HSE gives triclinic C6H12BO4N2Br [P1] a computed energy band gap of 5.42 eV.
r²SCAN gives tetragonal AuIn2Ga2 [P4/mbm] a magnitude of the Ga quadrupole coupling constant of 30.3 MHz and a highest pure quadrupole resonance frequency of gallium of 15.3 MHz.
HSE gives Bi2TeO6 [P21/c] a computed energy band gap of 4.92 eV.
r²SCAN predicts that CsGdW2O8 [P-3m1] has an effective valence band density of states (300 K) of 1.4e+21 cm⁻³, an energy separation to the next valence band of the same spin of 0.00 eV and an energy offset to the valence-band maximum of the other spin channel of 0.00 eV.
r²SCAN predicts that tetragonal ScHfGa6 [P4/mmm] has a bare Drude plasma energy of 6.28 eV, a smallest principal value of unscreened ħω_p of 6.21 eV, a position of the lowest plasmon resonance of 14.80 eV, a plasmonic quality factor −ε1/ε2 at 633 nm of 0.08, a total solar absorptance of an opaque surface of 30 % and a luminous transmittance of a 10 nm thick film of 15 %.
r²SCAN+rVV10 gives monoclinic BaSr3Pd2 [C2/m] an EFG tensor eigenvalue Vzz for Ba of -5.18 ×10²¹ V/m², an asymmetry parameter of the electric field gradient at Ba of 0.57, a magnitude of the Ba quadrupole coupling constant of 29.5 MHz and a highest pure quadrupole resonance frequency of barium of 15.6 MHz.
r²SCAN+rVV10 predicts that Pb2TeSe [R-3m] has a conduction-band density-of-states effective mass of 0.36 mₑ, an effective conduction band density of states (300 K) of 5.3e+18 cm⁻³, an energy offset of the second conduction band from the first of 0.78 eV, a hole mass of 0.15 mₑ, a mh* (DOS) of 0.39 mₑ and an effective valence band density of states (300 K) of 6e+18 cm⁻³.
r²SCAN gives hexagonal La3Pd2PtIn3 [P-62m] a n(Pt 5d) per atom summed over filled states of 8.9, a centroid of the occupied Pt 5d PDOS (EF = 0) of -3.30 eV, a n(In 5s) per atom summed over filled states of 1.2, a centroid of the occupied In 5s PDOS (EF = 0) of -5.56 eV, a n(In 5p) per atom summed over filled states of 2.0 and a centroid of the occupied In 5p PDOS (EF = 0) of -2.25 eV.
r²SCAN+rVV10 shifted to the HSE06 gap predicts that tetragonal K4AgBr6 [P4/mnc] has an E_onset (direct absorption, α = 10/μm) of 0.92 eV and an ideal PCE at 0.5 μm absorber thickness (direct transitions only) of 24.8 %.
HSE predicts that C9H10N4O3 [P-1] has a computed energy band gap of 4.50 eV.
r²SCAN gives tetragonal MgMn2AuN [P4/mmm] a CIELAB lightness L* of 73, a redness (a*) of 0.00, a b* coordinate in CIELAB colour space of 3 and a C* (CIELAB color) of 3.
r²SCAN predicts that tetragonal TbPaMoO6 [P42nm] has an effective valence band density of states (300 K) of 3.3e+20 cm⁻³, an energy separation to the next valence band of the same spin of 0.00 eV and an energy offset to the valence-band maximum of the other spin channel of 2.30 eV.
r²SCAN+rVV10 gives monoclinic LiIn2GaI4 [P2/m] a n(In 5s) per atom summed over filled states of 1.9, a mean energy of the filled indium 5s states measured from the valence band edge of -3.81 eV, a n(In 5p) per atom summed over filled states of 1.0, a n(Ga 4s) per atom summed over filled states of 1.9, a mean energy of the filled gallium 4s states measured from the valence band edge of -4.36 eV and a n(Ga 4p) per atom summed over filled states of 1.2.
r²SCAN gives monoclinic Pd5Zn [C2/m] a ρλ figure of merit along the worst transport axis of 12.4 ×10⁻¹⁶ Ω m².
r²SCAN+U+rVV10 gives triclinic CsPbFe2Cl8 [P-1] an orbital-resolved DOS at EF for Pb 6s (eV⁻¹ per Pb atom) of 0.025, an orbital-resolved DOS at EF for Pb 6p (eV⁻¹ per Pb atom) of 0.070, an orbital-resolved DOS at EF for Fe 3d (eV⁻¹ per Fe atom) of 3.02 and an orbital-resolved DOS at EF for Cl 3p (eV⁻¹ per Cl atom) of 0.17.
r²SCAN gives monoclinic HfTi5C3 [C2/m] a stiffness coefficient c44 of 92.6 GPa, a stiffness coefficient c55 of 133 GPa, a stiffness coefficient c66 of 93.3 GPa, a stiffness coefficient c15 of -3.2 GPa, a stiffness coefficient c25 of 12.6 GPa and a stiffness coefficient c35 of 5.1 GPa.